Calculated properties

monoclinic HfO2 in P21/c, Y on Hf's site, net spin 1 μB at charge 0 and 0 μB at charge -1
functional: HISS
remark: the same atoms are lower as another defect; from an extrapolated curve; such values missed their lab check
relaxation energy in charge state 0, from the equilibrium geometry of charge state -1: 1.33 eV
SHR in charge state 0, from the geometry of charge state -1: 43

Si, N in an interstitial position next to a substitutional S impurity (N_i–S_Si), overall spin moment 0 μB when the defect charge is +1, 1 μB when it is 0
functional: HISS
remark: depends on the cell's size; such values missed their lab check
relaxation energy in charge state +1, from the equilibrium geometry of charge state 0: 0.03 eV
SHR in charge state +1, from the geometry of charge state 0: 0.95
accepting-mode phonon energy ħΩ for charge state +1, along the +1/0 configuration coordinate: 30 meV
relaxation energy in charge state 0, from the equilibrium geometry of charge state +1: 0.02 eV
SHR in charge state 0, from the geometry of charge state +1: 0.84
accepting-mode phonon energy ħΩ for charge state 0, along the +1/0 configuration coordinate: 27 meV

4H-SiC, Tc dopant on a Si site (Tc_Si), at a cubic (k) Si lattice site, total spin moment 2 μB in the +1 charge state and 1 μB in the 0 charge state
functional: HISS
remark: such values missed their lab check
relaxation energy in charge state +1, from the equilibrium geometry of charge state 0: 0.28 eV
SHR in charge state +1, from the geometry of charge state 0: 4.0
accepting-mode phonon energy ħΩ for charge state +1, along the +1/0 configuration coordinate: 58 meV
relaxation energy in charge state 0, from the equilibrium geometry of charge state +1: 0.27 eV
SHR in charge state 0, from the geometry of charge state +1: 4.0
accepting-mode phonon energy ħΩ for charge state 0, along the +1/0 configuration coordinate: 58 meV

low quartz (SiO2), O self-interstitial next to H in an interstitial position (O_i–H_i), net magnetization 1 μB (q = 0), 0 μB (q = -1), metastable geometry for q = 0
functional: HISS
remark: such values missed their lab check
relaxation energy in charge state 0, from the equilibrium geometry of charge state -1: 2.26 eV
relaxation energy in charge state -1, from the equilibrium geometry of charge state 0: 3.10 eV

β-Si3N4, As dopant on a N site (As_N), 3-coordinate N site, mean N–Si bond length 1.74 Å, spin-only moments 1 μB (charge -1) and 0 μB (charge -2), charge -2 in a higher-lying local minimum
functional: DD-r2SCAN
remark: one charge is never the lowest (negative U); such values missed their lab check
relaxation energy in charge state -1, from the equilibrium geometry of charge state -2: 1.96 eV
SHR in charge state -1, from the geometry of charge state -2: 39
accepting-mode phonon energy ħΩ for charge state -1, along the -1/-2 configuration coordinate: 47 meV
relaxation energy in charge state -2, from the equilibrium geometry of charge state -1: 1.51 eV
SHR in charge state -2, from the geometry of charge state -1: 27
accepting-mode phonon energy ħΩ for charge state -2, along the -1/-2 configuration coordinate: 52 meV

β-Ga2O3 in C2/m, #12, As dopant on an O site (As_O), 3-coordinate O site, mean O–Ga bond length 1.87 Å, spin-only moments 0 μB (charge +1) and 1 μB (charge 0), charge 0 in a higher-lying local minimum
functional: HISS
remark: one charge is never the lowest (negative U); from an extrapolated curve; such values missed their lab check
relaxation energy in charge state 0, from the equilibrium geometry of charge state +1: 1.93 eV
SHR in charge state 0, from the geometry of charge state +1: 56

GaN, Pt dopant on a Ga site (Pt_Ga), overall spin moment 1 μB when the defect charge is +2, 2 μB when it is +1
functional: hybrid DFT (HSE06)
remark: such values missed their lab check
relaxation energy in charge state +2, from the equilibrium geometry of charge state +1: 0.50 eV
SHR in charge state +2, from the geometry of charge state +1: 13
accepting-mode phonon energy ħΩ for charge state +2, along the +2/+1 configuration coordinate: 32 meV
relaxation energy in charge state +1, from the equilibrium geometry of charge state +2: 0.55 eV
SHR in charge state +1, from the geometry of charge state +2: 14
accepting-mode phonon energy ħΩ for charge state +1, along the +2/+1 configuration coordinate: 33 meV

wurtzite AlN in P63mc, Ge on N's site, net spin 2 μB at charge +1 and 1 μB at charge 0
functional: DD-r2SCAN
remark: such values missed their lab check
relaxation energy in charge state +1, from the equilibrium geometry of charge state 0: 0.78 eV
SHR in charge state +1, from the geometry of charge state 0: 16
accepting-mode phonon energy ħΩ for charge state +1, along the +1/0 configuration coordinate: 41 meV
relaxation energy in charge state 0, from the equilibrium geometry of charge state +1: 0.85 eV
SHR in charge state 0, from the geometry of charge state +1: 16
accepting-mode phonon energy ħΩ for charge state 0, along the +1/0 configuration coordinate: 47 meV

monoclinic ZrO2 in P2_1/c, #14, Re dopant on a Zr site (Re_Zr), overall spin moment 1 μB when the defect charge is -4, 0 μB when it is -5
functional: hybrid DFT (HSE06)
remark: one charge is never the lowest (negative U); such values missed their lab check
relaxation energy in charge state -4, from the equilibrium geometry of charge state -5: 0.77 eV
SHR in charge state -4, from the geometry of charge state -5: 18
accepting-mode phonon energy ħΩ for charge state -4, along the -4/-5 configuration coordinate: 33 meV
relaxation energy in charge state -5, from the equilibrium geometry of charge state -4: 0.71 eV
SHR in charge state -5, from the geometry of charge state -4: 17
accepting-mode phonon energy ħΩ for charge state -5, along the -4/-5 configuration coordinate: 33 meV

zinc-blende SiGe, B in an interstitial position (B_i), atomically ordered alloy, net magnetization 0 μB/cell (q = +1), 1 μB/cell (q = 0), metastable structure at q = +1
functional: DD-r2SCAN
remark: one charge is never the lowest (negative U); such values missed their lab check
relaxation energy in charge state +1, from the equilibrium geometry of charge state 0: 0.23 eV
SHR in charge state +1, from the geometry of charge state 0: 16
accepting-mode phonon energy ħΩ for charge state +1, along the +1/0 configuration coordinate: 15 meV
relaxation energy in charge state 0, from the equilibrium geometry of charge state +1: 0.08 eV
SHR in charge state 0, from the geometry of charge state +1: 6.8
accepting-mode phonon energy ħΩ for charge state 0, along the +1/0 configuration coordinate: 11 meV

InGaZnO4 in P2/m, P on O's site, with its cations ordered, on the O site with 3 In + 1 Zn neighbours at a mean 2.12 Å, net spin 1 μB at charge +4 and 0 μB at charge +3
functional: DD-r2SCAN
remark: it has rearranged away from the named sites; one charge is never the lowest (negative U); an unsure charge correction; such values missed their lab check
relaxation energy in charge state +4, from the equilibrium geometry of charge state +3: 1.36 eV
relaxation energy in charge state +3, from the equilibrium geometry of charge state +4: 1.08 eV

α-Al2O3 in R-3c, vacancy of O, net spin 0 μB at charge +2 and 1 μB at charge +1
functional: hybrid DFT (HSE06)
remark: such values missed their lab check
relaxation energy in charge state +2, from the equilibrium geometry of charge state +1: 1.56 eV
SHR in charge state +2, from the geometry of charge state +1: 25
accepting-mode phonon energy ħΩ for charge state +2, along the +2/+1 configuration coordinate: 55 meV
relaxation energy in charge state +1, from the equilibrium geometry of charge state +2: 1.56 eV
SHR in charge state +1, from the geometry of charge state +2: 25
accepting-mode phonon energy ħΩ for charge state +1, along the +2/+1 configuration coordinate: 55 meV